First-principles data

Task: estimate the PBEsol result for LuLaRu6Si4 [P6/mmm].
Answer: mean atomic volume 16.0 A^3/atom

Q: What does rSCAN give for a sheet of GaTeCl?
A: The calculated direct band gap is 2.869 eV.